DFT results

When the formation of RhH₂(OH)(PF₃)₃ from RhH(PF₃)₃ and H₂O by gas-phase oxidative addition is calculated with ωB97X-D3(BJ), the Hirshfeld charge of Rh in the first reactant is -0.06 e, the separation between the O and H atoms of the second reactant's reacting bond is 0.96 Å, the Mayer bond order of the second reactant's reacting oxygen–hydrogen bond is 1.00 and the Hirshfeld atomic charge q(O) in the second reactant is -0.33 e.